First-principles data

formula & system & functional & remark & result \\
\hline
silanol-terminated SiO$_{2}$ (α-cristobalite, (101) face) with 4.9 single ≡Si–OH sites per nm² & N atom (in C2H6NSb; bonded to 2 C and Sb) of the adsorbed product of the step O-Sb(NMe2)2* + H → O-Sb(NMe2)* + HNMe2 (earlier: Sb(NMe2)3 binds at O-H and loses NMe2 as HNMe2), coverage = 0.61/nm2 & HSE06 ΔSCF on r²SCAN+rVV10 geometries & its lab check passed, but had no case like this; the product may have lower forms; less sure, as electrons probably drifted into a level that the hole pulls down & core-level N 1s binding energy (from the vacuum level of the adsorbate-free surface, calibrated to one measured line) 403.68 eV \\
Si(100)-(2×1), with one NH2 and one H on each dimer, and every NH2 on the same side of the row & surface N atom (bonded to 2 H, and to C of the adsorbate; 0.8 Å above the adsorbate-free surface's top heavy atom; one of 2 alike) beside reacted hexafluorobutadiene (turned into C4H4F6N2 (with H4N2 from the slab, on Si)), coverage 0.85 per nm² & r²SCAN ΔSCF on r²SCAN+rVV10 geometries & its lab check passed, but had no case like this; other products may be lower & core-level N 1s binding energy (from the vacuum level of the adsorbate-free surface, calibrated to one measured line) 404.17 eV \\
pristine monoclinic HfO$_{2}$($\bar{1}$11) & N atom (in C6H18N3Sn; bonded to 2 C and Sn) of the adsorbed product of the step Sn(NMe2)4 → Sn(NMe2)3* + NMe2*, coverage = 0.76/nm2 & HSE06 ΔSCF on r²SCAN+rVV10 geometries & its lab check passed, but had no case like this; the product may have lower forms & core-level N 1s binding energy (from the vacuum level of the adsorbate-free surface, calibrated to one measured line) 403.48 eV \\
bare C54-TiSi2(001) & N atom (bonded to 2 Si and 2 Ti of the surface) of reacted Co(CO)3(NO) (split into C3CoO3 (on Si and Ti), N (on Si and Ti) and O (on Si and Ti)), coverage 0.64 per nm² & PBEsol ΔSCF on r²SCAN+rVV10 geometries & its lab check passed, but had no case like this; the thin slab distorts; the surface is metastable, as it has a lower form; other products may be lower & core-level N 1s binding energy (from the Fermi level, calibrated to one measured line) 397.05 eV \\
θ-TaN(0001), with a full layer of NH in the places of the next N & surface N atom (bonded to 3 Ta, and to Hf of the adsorbate; level with the adsorbate-free surface's top heavy atom) beside the adsorbed product of the step N-H* + Hf(NMe2)4 → N-Hf(NMe2)3* + HNMe2, coverage = 1.12/nm2 & r²SCAN ΔSCF on r²SCAN+rVV10 geometries & its lab check passed, but had no case like this; an idealized termination; the program warned about the relaxation's electronic state; the slab is probably too thin, so it may be 0.4 eV off; the product may have lower forms & core-level N 1s binding energy (from the Fermi level, calibrated to one measured line) 395.48 eV; core-level N 1s binding-energy shift (relative to the substrate's own line) -2.43 eV; initial-state part of the N 1s shift (relative to the substrate's own line) -2.04 eV; final-state (screening) part of the N 1s shift (relative to the substrate's own line) -0.39 eV \\
bare (10$\bar{1}$0) face of beta-Si$_{3}$N$_{4}$ & N atom (in C2H6N; bonded to 2 C, and to Si of the surface) of reacted Hf(NMe2)4 (split into C6H17HfN3 (on N and Si), H (on N) and C2H6N (on Si)), coverage = 0.76/nm2 & PBEsol ΔSCF on r²SCAN+rVV10 geometries & its lab check passed, but had no case like this; other products may be lower & core-level N 1s binding energy (from the vacuum level of the adsorbate-free surface, calibrated to one measured line) 404.78 eV; core-level N 1s binding-energy shift (relative to the substrate's own line) 1.12 eV \\
clean (100) surface of TiN & N atom (in C4H10N; bonded to 2 C, and to Ti of the surface) of the adsorbed product of the step Ta(NtBu)(NEt2)3 → Ta(NtBu)(NEt2)2* + NEt2*, coverage = 0.86/nm2 & r²SCAN ΔSCF on r²SCAN+rVV10 geometries & its lab check passed, but had no case like this; the product may have lower forms; the hole is probably overscreened in this small cell & core-level N 1s binding energy (from the Fermi level, calibrated to one measured line) 397.87 eV; core-level N 1s binding-energy shift (relative to the substrate's own line) 0.65 eV; final-state (screening) part of the N 1s shift (relative to the substrate's own line) 0.96 eV \\
(10$\bar{1}$0)-oriented AlN whose outermost Al atoms each carry one NH$_{2}$ and whose outermost N atoms each carry one H & surface N atom (bonded to H and Al, and to Zr of the adsorbate; accepting an H bond from N, donating an H bond to N; level with the adsorbate-free surface's top heavy atom) beside the adsorbed product of the step N-H* + ZrCp(NMe2)3 → N-Zr(C5H5)(NMe2)2* + HNMe2, coverage = 1.08/nm2 & HSE06 ΔSCF on r²SCAN+rVV10 geometries & its lab check passed, but had no case like this; the product may have lower forms & core-level N 1s binding energy (from the vacuum level of the adsorbate-free surface, calibrated to one measured line) 399.83 eV; core-level N 1s binding-energy shift (relative to the substrate's own line) -1.11 eV \\